Calculated properties

According to harmonic transition-state theory on r2SCAN+rVV10//rev-vdW-DF2, the elementary step CH2CHCH* + * → CHCHCH* + H* on Rh(211) (remark: the same calculation in rev-vdW-DF2 missed its lab check on barriers; the slab's lower magnetic state isn't used) has a log10 of the forward rate constant in s⁻¹ at 200 °C of 10.2, a log10 of the forward rate constant in s⁻¹ at 300 °C of 10.7, a log10 of the forward rate constant in s⁻¹ at 400 °C of 11.0 and a log10(k_rev/s⁻¹) at 300 °C, per site at unit coverages of 6.3.
According to harmonic transition-state theory on RPBE//rev-vdW-DF2, Ta(HF)(NH)F* → Ta(NH)F* + HF* on the N-terminated ε-TaN(10-11) surface (remark: freeing the products takes more than this barrier; a reactant or product has no intact minimum) has a log10 of the forward rate constant in s⁻¹ at 200 °C of 11.1, a log10 of the forward rate constant in s⁻¹ at 300 °C of 11.5 and a log10 of the forward rate constant in s⁻¹ at 400 °C of 11.8.
At the harmonic transition-state theory on optB88-vdW//rev-vdW-DF2 level, the reaction Al(CH3)3* → Al(CH3)2* + CH3* on Al-terminated RuAl(100) precovered with 6.5 CH3 per nm² (simulation cell of 1.07 nm² in the surface plane) (remark: the same calculation in rev-vdW-DF2 missed its lab check on clean surfaces' barriers; the layer rearranges into a higher form than its reference, and a lower one may exist; only an estimate, as no saddle converged; may be too fast, as any rise to the separated fragments isn't counted) shows a log10 of the forward rate constant in s⁻¹ at 200 °C of -4.0, a log10 of the forward rate constant in s⁻¹ at 300 °C of -1.6, a log10 of the forward rate constant in s⁻¹ at 400 °C of 0.1 and a log10 of the probability of reaction per impinging gas molecule at 300 °C, provided the layer does not block it of -14.4.
At the harmonic transition-state theory on RPBE//rev-vdW-DF2 level, the surface reaction MoBr4* + SiCl3* ⟶ MoBr3* + SiBrCl3* on the Si-terminated tetragonal MoSi2(112) slab (remark: close to its periodic image, so may depend on the cell's size; further bonds break past the saddle) shows a common logarithm of the rate constant of the forward reaction in s⁻¹ per site, at 200 °C and unit coverages of -7.0, a common logarithm of the rate constant of the forward reaction in s⁻¹ per site, at 300 °C and unit coverages of -3.6, a common logarithm of the rate constant of the forward reaction in s⁻¹ per site, at 400 °C and unit coverages of -1.2 and a log10(k_rev/s⁻¹) at 300 °C, per site at unit coverages of -9.9.
At the harmonic transition-state theory on optB88-vdW//rev-vdW-DF2 level, Ta(CH3O)* + H* → Ta* + CH3OH* on the silicon-terminated (10-12) surface of TaSi2 (remark: the same calculation in rev-vdW-DF2 missed its lab check on barriers; the saddle is only one stage's, and another may be higher; DFT didn't follow the whole path) shows a common logarithm of the rate constant of the forward reaction in s⁻¹ per site, at 200 °C and unit coverages of -13.3, a common logarithm of the rate constant of the forward reaction in s⁻¹ per site, at 300 °C and unit coverages of -8.8, a common logarithm of the rate constant of the forward reaction in s⁻¹ per site, at 400 °C and unit coverages of -5.6 and a log10(k_rev/s⁻¹) at 300 °C, per site at unit coverages of 12.2.
According to harmonic transition-state theory on r2SCAN+rVV10//rev-vdW-DF2, the reaction Cu(dmap)* + O* → Cu(CH3N(CH3)CH2C(CH3)O)* + OH* on Cu(111) (dmap: 1-dimethylamino-2-propoxide) (remark: the same calculation in rev-vdW-DF2 missed its lab check on barriers) has a common logarithm of the rate constant of the forward reaction in s⁻¹ per site, at 200 °C and unit coverages of 2.0, a common logarithm of the rate constant of the forward reaction in s⁻¹ per site, at 300 °C and unit coverages of 4.0, a common logarithm of the rate constant of the forward reaction in s⁻¹ per site, at 400 °C and unit coverages of 5.4 and a log10(k_rev/s⁻¹) at 300 °C, per site at unit coverages of 1.3.
At the harmonic transition-state theory on optB88-vdW//rev-vdW-DF2 level, cyclo[CCCHCHCHCH]* → cyclo[CCCCHCHCH]* + H* on Ir(211) (remark: the same calculation in rev-vdW-DF2 missed its lab check on barriers) shows a log10 of the forward rate constant in s⁻¹ at 200 °C of 3.4, a log10 of the forward rate constant in s⁻¹ at 300 °C of 5.2, a log10 of the forward rate constant in s⁻¹ at 400 °C of 6.4 and a log10(k_rev/s⁻¹) at 300 °C, per site at unit coverages of 2.4.
At the harmonic transition-state theory on r2SCAN+rVV10//rev-vdW-DF2 level, the reaction Ru(EtCp)(dmpd)* + O* → Ru(cyclo[C(CHCH3)CHCHCHCH])(dmpd)* + OH* on Ru(0001) precovered with 7.5 O per nm² (1.59 nm² cell, dmpd: 2,4-dimethylpentadienyl) (remark: the same calculation in rev-vdW-DF2 missed its lab check on clean surfaces' barriers; the barrier may be too high, as the path starts above the reactants' lowest state; may be too fast, as any rise to the separated fragments isn't counted) shows a common logarithm of the rate constant of the forward reaction in s⁻¹ per site, at 200 °C and unit coverages of -2.7, a common logarithm of the rate constant of the forward reaction in s⁻¹ per site, at 300 °C and unit coverages of 0.2 and a common logarithm of the rate constant of the forward reaction in s⁻¹ per site, at 400 °C and unit coverages of 2.3.
At the harmonic transition-state theory on rev-vdW-DF2 level, the reaction Si2H6* → SiH3SiH2* + H* on Ni/Si-terminated NiSi(111) precovered with 1.9 acac per nm² (1.54 nm² cell, acac: acetylacetonate) (remark: this method missed its lab check on clean surfaces' barriers; getting through the layer probably has a higher barrier; no saddle, as the path falls straight to the products) shows a log10 of the forward rate constant in s⁻¹ at 200 °C of 10.3, a log10 of the forward rate constant in s⁻¹ at 300 °C of 10.4, a log10 of the forward rate constant in s⁻¹ at 400 °C of 10.5, a log10(k_rev/s⁻¹) at 300 °C, per site at unit coverages of 3.1 and a log10 of the probability of reaction per impinging gas molecule at 300 °C, provided the layer does not block it of -1.0.
At the harmonic transition-state theory on optB88-vdW//rev-vdW-DF2 level, the reaction SiH3(a) → SiH2(a) + H(a) on RhSi(011) in the MnP structure with Si termination (axes b < a < c) (remark: the same calculation in rev-vdW-DF2 missed its lab check on barriers) shows a log10 of the forward rate constant in s⁻¹ at 200 °C of 11.1, a log10 of the forward rate constant in s⁻¹ at 300 °C of 11.4, a log10 of the forward rate constant in s⁻¹ at 400 °C of 11.7 and a log10(k_rev/s⁻¹) at 300 °C, per site at unit coverages of 10.0.
According to harmonic transition-state theory on r2SCAN+rVV10//rev-vdW-DF2, the surface reaction CH2CHCCH_ads → CH2CHCC_ads + H_ads on RhAl(110), Al/Rh termination (remark: the same calculation in rev-vdW-DF2 missed its lab check on barriers) has a log10 of the forward rate constant in s⁻¹ at 200 °C of 1.8, a log10 of the forward rate constant in s⁻¹ at 300 °C of 4.1, a log10 of the forward rate constant in s⁻¹ at 400 °C of 5.7, a log10(k_rev/s⁻¹) at 300 °C, per site at unit coverages of 5.3 and a log10 of the reaction probability per gas-surface collision at 300 °C of 0.0.
At the harmonic transition-state theory on rev-vdW-DF2 level, c-[CCHCHCHCH]* → CHCHCHCHC* on Co(0001) (remark: this method missed its lab check on barriers) shows a log10 of the forward rate constant in s⁻¹ at 200 °C of 8.8, a log10 of the forward rate constant in s⁻¹ at 300 °C of 9.4, a log10 of the forward rate constant in s⁻¹ at 400 °C of 9.9 and a log10(k_rev/s⁻¹) at 300 °C of 4.9.